formula; symmetry; system; functional; remark; result
pair of neutral Mg and Y atoms in vacuum; -; lowest state found, referenced to the free atoms; scalar-relativistic LDA; not checked against measurements; "interaction energy (0.2 Å apart) 8843.9 eV; interaction energy (0.25 Å apart) 5499.6 eV; interaction energy (0.3 Å apart) 3582.9 eV; interaction energy (0.35 Å apart) 2446.9 eV; interaction energy (0.4 Å apart) 1745.7 eV; interaction energy (0.45 Å apart) 1289.0 eV"
the reaction Al(iPr-amd)I2* → AlI2* + iPr-amd* on Al/Co-terminated CoAl(110); -; iPr-amd: N,N'-diisopropylacetamidinate; harmonic transition-state theory on RPBE//rev-vdW-DF2; "only an estimate, as no saddle converged; further bonds break past the saddle"; log10 of the reaction probability per collision from the gas (300 °C) -29.9
gaseous TiF2(NH3); -; name: amminedifluorotitanium; binary-encounter-Bethe (BEB) theory on Hartree-Fock orbitals with an ωB97M-V threshold; "not checked against measurements; Hartree-Fock's electronic state may differ from DFT's"; "total electron-impact ionization cross section at 50 eV 6.90 Å²; total electron-impact ionization cross section at 70 eV 7.86 Å²; total electron-impact ionization cross section at 100 eV 8.21 Å²; total electron-impact ionization cross section at 200 eV 7.27 Å²; total electron-impact ionization cross section at 500 eV 4.68 Å²; total electron-impact ionization cross section at 1000 eV 2.94 Å²"
h-BN; P63/mmc; Pt atom occupying a B lattice site (PtB); DD-RSH-CAM; -; "distance from the Pt atom to its nearest neighbour, N (charge +1) 1.90 Å; displacement of the Pt atom from the lattice site (charge +1) 1.14 Å; distance from the Pt atom to its nearest neighbour, N (charge 0) 1.92 Å; displacement of the Pt atom from the lattice site (charge 0) 1.24 Å; distance from the Pt atom to its nearest neighbour, N (charge -1) 2.00 Å; displacement of the Pt atom from the lattice site (charge -1) 1.28 Å"
AlEt3 adsorbed on hydroxylated α-Al2O3(0001), with 15.3 bridging OH per nm²; -; coverage 0.73 per nm², intact; r2SCAN+rVV10; -; "net Bader charge on the adsorbate 0.04 e; vacuum level shift on adsorption 0.76 eV"
interstitial oxygen in amorphous indium gallium oxide (In:Ga = 2:1); -; charge 0, as a peroxide ion, with O bonded to Ga at 2.14 Å, In at 2.24 Å, In at 2.44 Å, and O bonded to Ga at 2.05 Å, In at 2.23 Å, In at 2.40 Å, In at 2.63 Å; r²SCAN; a learned potential made the glass; "O-O bond length 1.501 Å; highest harmonic wavenumber of the defect's atoms, with the host held 871 cm-1; mean Bader charge of that O -0.74 e"
the gas-phase reaction VOCl3 + HF → VOFCl2 + HCl; -; -; PBE0-D3(BJ); -; "magnitude of the transition state's imaginary frequency 540 cm-1; F-H distance in the transition state (breaking bond) 1.250 Å; V-Cl distance in the transition state (breaking bond) 2.529 Å; Cl-H distance in the transition state (forming bond) 1.449 Å; V-F distance in the transition state (forming bond) 1.918 Å"
gaseous AlMe(OtBu); -; name: (tert-butoxo)(methyl)aluminium; ωB97X-D3(BJ); -; "Hirshfeld charge on the Al atom 0.39 e; Hirshfeld charge on the methyl ligand -0.16 e; Hirshfeld charge on the tert-butoxo ligand -0.23 e; Hirshfeld spin population on the Al atom 0.76; Hirshfeld spin population on the methyl ligand 0.14; Hirshfeld spin population on the tert-butoxo ligand 0.10"
α-cristobalite SiO2(101) with 4.9 single silanols per nm²; -; "etch step (*O)3Zr(OH) + HF(g) + H2O(g) → (*O)3ZrF + H2O(g) + H2O(g) (HF replacing OH, with H2O as the proton's relay; Zr in place of the reacting Si atom), 1.63 nm² cell"; r2SCAN+rVV10; "the saddle covers only a later part of the step; the saddle may be that of another motion; charges from the smooth valence density"; "Bader charge of the reacting Zr atom at the transition state 2.67 e; Bader charge of the reacting F atom at the transition state -0.74 e"
a-InGaZnO4 (6.9 OH/nm²); -; "surface O atom (bonded to Cl of the adsorbate; accepting an H bond from O; 1.5 Å above the adsorbate-free surface's top heavy atom) beside reacted ClF3 (split into ClF2O (with O from the slab, on In) and F (on In)), coverage 0.86 × 10¹⁴ cm⁻²"; r2SCAN ΔSCF on r2SCAN+rVV10 geometries; "its lab check passed, but had no case like this; one small patch, and a learned potential made the glass; the surface is metastable, as it has a lower form; other products may be lower"; initial-state part of the O 1s shift (relative to the substrate's own line) 1.70 eV
the reaction AlHCl2* → AlHCl* + Cl* on Al-terminated Al3Ti(110); -; -; r2SCAN+rVV10//rev-vdW-DF2; the same calculation in rev-vdW-DF2 missed its lab check; "activation barrier from the adsorbed reactant 0.37 eV; energy of the transition state relative to the gas-phase reactant -1.75 eV"
pair of neutral B and Tc atoms in vacuum; -; lowest-energy state found, separate α and β spatial orbitals; scalar-relativistic r2SCAN; -; "expectation value of S² (0.9 Å apart) 2.01; expectation value of S² (1 Å apart) 2.01; expectation value of S² (1.1 Å apart) 2.08; expectation value of S² (1.2 Å apart) 2.08; expectation value of S² (1.3 Å apart) 2.12; expectation value of S² (1.4 Å apart) 2.21"
Si0.5Ge0.5(100)-(2×1) slab with every dimer atom bonded to a single Cl; -; "etch step (*Ge)(*Si)SiCl2 + HCl(g) → (*Si)SiCl3 + *GeH (HCl breaking the Si-Ge back bond; once the site has reacted with 1 Cl2), 1.22 nm^2 surface supercell"; RPBE//r2SCAN+rVV10; "r2SCAN+rVV10 missed its lab check on barriers; a lower path may exist; includes the strain of a crowded layer; one random arrangement of the alloy"; "activation barrier (from the adsorbed state) 2.28 eV; transition-state energy (relative to the separated reactants) 2.34 eV; overall barrier (largest rise from any state to a later one) 2.34 eV"
4L-WSe2 with an AbA–BcB–CaC–AbA stacking sequence; -; anions in capital letters, lowest plane first, gate-doped equally from both sides, carrier distribution at 300 K, atoms not allowed to move; rev-vdW-DF2; "not checked against measurements; rough if the carriers fill a light pocket"; "Fermi level minus the valence band maximum with 3×10¹³ holes per cm² -60 meV; Fermi level minus the valence band maximum with 1×10¹³ holes per cm² -12 meV; Fermi level minus the valence band maximum with 0.3×10¹³ holes per cm² 28 meV; Fermi level minus the conduction band minimum with 0.3×10¹³ electrons per cm² -66 meV; Fermi level minus the conduction band minimum with 1×10¹³ electrons per cm² -32 meV; Fermi level minus the conduction band minimum with 3×10¹³ electrons per cm² 3 meV"
fluorosilicate glass (SiOF) with 7 atomic percent fluorine (model composition Si36F8O68); -; reaction Si-F + NH3 → Si-NH2 + HF of one molecule with one Si-F bond, one 1.58 Å bond chosen for a low-energy final state, first coordination shell 1 F + 3 O around the attacked Si and 1 Si around the leaving F; r2SCAN on r2SCAN+rVV10 geometries; "the same calculation in r2SCAN+rVV10 missed its lab check on reaction energies; the glass is a bond-switching model"; reaction energy (from the free gas and the empty glass, with the by-product removed to the gas, negative if favourable) 0.81 eV
clean TiN(100); -; Ru atom (bonded to 4 O, and to N of the surface) of intact adsorbed RuO4, coverage 0.86 × 10¹⁴ cm⁻²; PBEsol ΔSCF on r2SCAN+rVV10 geometries; "not checked against measurements; partly dissociated, with a bond stretched by over 18%; less sure for a transition metal in a compound"; core-level Ru 3d5/2 binding-energy shift (relative to Ru bonded to 4 O in gaseous RuO4, after adding the adsorbate-free surface's work function) -11.55 eV
the reaction Al(N(CH3)2)2I* → Al(N(CH3)2)2* + I* on Al-terminated θ-CuAl2(001); -; -; optB88-vdW//rev-vdW-DF2; the same calculation in rev-vdW-DF2 missed its lab check; "activation barrier from the adsorbed reactant 0.68 eV; energy of the transition state relative to the gas-phase reactant -2.26 eV"
pseudomorphic Si0.25Ge0.75(001)-2×1 on the Si lattice (−3.0% strain), with co-adsorbed H on sites surrounding the reaction site; -; reaction Si2H6(g) → SiH3* + SiH3* (dissociative adsorption) at the two atoms of one dimer (bare Si and bare Si), periodic surface cell, 2.36 nm²; rev-vdW-DF2//r2SCAN+rVV10; "not checked against measurements; one random arrangement of the alloy"; "adsorption energy before reaction (negative if bound) -0.45 eV; reaction energy (from the separated reactants to the product) -2.35 eV"
hexagonal La2O3; -; Fe atom occupying a La lattice site (FeLa), lowest-energy configuration for each charge state; r²SCAN; "the supercell may bias an open shell's anisotropy; not checked against measurements"; "slope of the formation energy with tensile biaxial strain in the (001) plane (charge +1, Fermi level at the valence band top) 170 meV/%; slope of the formation energy with tensile strain under uniaxial stress along [100] (charge +1, Fermi level at the valence band top, minimum over orientations) 6 meV/%; slope of the formation energy with tensile strain under uniaxial stress along [100] (charge +1, Fermi level at the valence band top, maximum over orientations) 46 meV/%"
ferroelectric orthorhombic HfO2; -; F atom occupying an O lattice site neighboring a Ti atom occupying a Hf lattice site (FO–TiHf), lowest-energy configuration for each charge state; HSE06; not checked against measurements; "relaxation volume (charge +1, Fermi level at the valence band top) -3.6 Å³; relaxation volume (charge +1, Fermi level at the conduction band bottom) -2.2 Å³; slope of the formation energy with tensile biaxial strain in the (001) plane (charge +1, Fermi level at the valence band top) 64 meV/%; slope of the formation energy with tensile strain under uniaxial stress along [100] (charge +1, Fermi level at the valence band top) -18 meV/%"
dissociation of MoOClBr⁻ into MoClBr⁻ and O in the gas phase; -; -; ωB97M-V//ωB97X-D3(BJ); not checked against measurements; dissociation energy at 0 K 6.29 eV
single Ru adatom on a 1-ML pseudomorphic Al overlayer on Cu(111); -; -; r2SCAN+rVV10; "the adatom is metastable, as it's lower once it enters or rearranges the surface; the adatom is partly embedded, or the surface buckles under it; the added element's arrangement is assumed"; energy change on exchange with a surface atom -1.985 eV
pair of neutral Cr and Ni atoms in vacuum; -; lowest state found, referenced to the free atoms; scalar-relativistic MP2; "not checked against measurements; less sure, as one determinant describes the pair poorly"; "interaction energy (1.5 Å apart) 2.886 eV; interaction energy (1.6 Å apart) 2.279 eV; interaction energy (1.8 Å apart) 1.062 eV"
polar orthorhombic (Pca21) Hf0.5Zr0.5O2 with Sc on 6.25% of the cation sites and compensating vacancies on 1.56% of the O sites; -; (001) film at +1% biaxial strain, one quasi-random Hf15Zr15Sc2O63 cell, uniform polarization reversal through the tetragonal structure; HSE06 on r2SCAN+rVV10 geometries; not checked against measurements; switching barrier 48.6 meV per formula unit
[ZrCl2(OH)3(H2O)]⁻(aq) → [ZrCl2(OH)3]⁻(aq) step (octahedral → TBP, both in the singlet state); -; liquid water as the balancing species; LC-ωPBE-D3(BJ)/SMD//B3LYP-D4 with no outer waters; not checked against measurements; standard Gibbs energy change at 25 °C 13.5 kJ/mol
gaseous ReI5; -; -; r2SCAN-D4//PBE0-D3(BJ); -; energy of the broken-symmetry singlet relative to the triplet 25.5 kJ/mol
the aqueous conversion of [Ru(C4H13N3)(H2O)3]³⁺ (octahedral, doublet, ligand bound by 3 amine N) to [Ru(C4H14N3)(OH)(H2O)3]³⁺ (octahedral, doublet, ligand bound by 2 amine N, protonated at amine N); -; "balanced by liquid water; ligand, in any protonation state: diethylenetriamine"; PBE0-D3(BJ)/SMD//B3LYP-D4 with no outer waters; not checked against measurements; standard Gibbs energy change at 25 °C 15.3 kJ/mol
zinc-blende InAs; F-43m; interstitial B; HSE06; -; "distance from the B atom to its nearest neighbour, As (charge +3) 2.04 Å; distance from the B atom to its nearest neighbour, As (charge +1) 1.84 Å"
GaSb; F-43m; Cd on Ga's site at the coherent twin boundary on (111), a rotation twin, charge -1; r²SCAN; not checked against measurements; segregation energy (on the site nearest the fault plane, negative if bound, from the side of the polar fault on which the guest's energy is lower) -0.008 eV
Ir(111), with a quarter layer of O in fcc hollows (2×2); -; "surface Ir atom (bonded to 9 Ir, and to C of the adsorbate; 1.1 Å below the adsorbate-free surface's top heavy atom) beside intact adsorbed RuCp2, coverage 0.98 per nm²"; r2SCAN on r2SCAN+rVV10 geometries; partly dissociated, with a bond stretched by over 18%; "Bader charge of Ir (ground state) 0.07 e; Bader charge of Ir (with the core hole, counting its charge) -0.09 e"
clean (110) surface of molybdenum; -; "reaction [C6H17N2Si]* + Mo(CO)6 → [C6H17N2Si]Mo(CO)5* + CO at a full inhibitor layer of bis(dimethylamino)dimethylsilane (bound by SiMe2(NMe2)2 → SiC6H17N2* + ½ H2; 2.0 per nm²), surface cell area 1.54 nm², p = 10 Pa"; transition-state theory on rev-vdW-DF2//r2SCAN+rVV10; "not checked against measurements; an unconfirmed saddle; other bonds change too; with estimated vibrations"; "log10 of the net rate per site in s⁻¹, ignoring competing reactions (150 °C) -21.9; log10 of the net rate per site in s⁻¹, ignoring competing reactions (250 °C) -18.2; log10 of the net rate per site in s⁻¹, ignoring competing reactions (350 °C) -15.6"
conversion of SiF3(CH3) and H2O2 to SiF3(OCH3) and H2O in an aqueous medium; -; un-ionized molecules at 1 M in pure water, without explicit solvation; ωB97M-V/C-PCM//B3LYP-D4; checked against only a few measurements; Gibbs energy of reaction at 25 °C -309.6 kJ/mol